r²SCAN run on Ta2VAu2C2 in R-3m finished: heat of formation = -0.42 eV atom⁻¹
r²SCAN run on Be4BCl3F8 in Amm2 finished: heat of formation = -2.88 eV atom⁻¹
r²SCAN+rVV10 run on Tl4ScIn3S8 in Cc finished: heat of formation = -0.86 eV atom⁻¹
revTPSS run on Sc2NbAlC2 in P63/mmc finished: heat of formation = -0.67 eV atom⁻¹
r²SCAN run on LiCoV4O8 in R3m finished: heat of formation = -2.41 eV atom⁻¹
r²SCAN run on CaMg2Cl6 in P-31m finished: heat of formation = -2.35 eV atom⁻¹
HSE run on NiGeTeO6 in P4_2nm finished: heat of formation = -1.33 eV atom⁻¹
r²SCAN run on Al34(NH)4(NH2)N31 in Cm finished: heat of formation = -1.47 eV atom⁻¹
rev-vdW-DF2 run on GeAs2Te4 in Pmn2_1 finished: heat of formation = -0.03 eV atom⁻¹
r²SCAN+rVV10 run on KInHfTeSe6 in P312 finished: heat of formation = -0.87 eV atom⁻¹
r²SCAN+rVV10 run on Sr3Au2Zn3 in Cmcm finished: heat of formation = -0.49 eV atom⁻¹
r²SCAN+rVV10 run on K2ZnZrSe3S in Cm finished: heat of formation = -1.41 eV atom⁻¹
r²SCAN+rVV10 run on InGa2Te3 in C2/m finished: heat of formation = -0.39 eV atom⁻¹
r²SCAN+rVV10 run on KTaSe2 in P6_3/mmc finished: heat of formation = -1.09 eV atom⁻¹
r²SCAN run on CsIr4Ga2Sn2 in I4/mmm finished: heat of formation = -0.26 eV atom⁻¹
r²SCAN run on Li4MgGa2SnO8 in C2/m finished: heat of formation = -2.21 eV atom⁻¹
r²SCAN+rVV10 run on Ba2HfS6 in P2_1, spin-unpolarized finished: heat of formation = -1.70 eV atom⁻¹
r²SCAN run on gadolinium pyrosilicate (Gd2Si2O7) in P4_12_12 finished: heat of formation = -3.43 eV atom⁻¹
r²SCAN run on CoZn2Ga in Cmmm finished: heat of formation = 0.03 eV atom⁻¹
r²SCAN run on Nb5In in P4/mmm finished: heat of formation = -0.04 eV atom⁻¹
r²SCAN run on PtAg2S in Cmcm finished: heat of formation = -0.15 eV atom⁻¹
r²SCAN run on Rb3LaIrO6 in P6_3/mmc finished: heat of formation = -1.81 eV atom⁻¹
HSE run on SrZn2N2 in Pnma finished: heat of formation = -0.24 eV atom⁻¹
r²SCAN run on uranium borocarbide (UBC) in I4_1/amd finished: heat of formation = -0.50 eV atom⁻¹
HSEsol run on TlCu15Ga16Te32 in P1 finished: heat of formation = -0.38 eV atom⁻¹
r²SCAN run on SrAl2C2 in Amm2 finished: heat of formation = -0.19 eV atom⁻¹
r²SCAN run on Zn20BeS20 in P1 finished: heat of formation = -0.92 eV atom⁻¹
r²SCAN run on TmRh2P2 in I4/mmm finished: heat of formation = -1.18 eV atom⁻¹
r²SCAN+rVV10 run on CsCuHg2Si2Te6 in P-1 finished: heat of formation = -0.27 eV atom⁻¹
r²SCAN+rVV10 run on GdCd7Zn8SbTe7Se8 in R3m finished: heat of formation = -0.66 eV atom⁻¹
r²SCAN+rVV10 run on Hg3TeS2 in Cc finished: heat of formation = -0.17 eV atom⁻¹
r²SCAN+rVV10 run on PdH2TeO6 in P1 finished: heat of formation = -0.84 eV atom⁻¹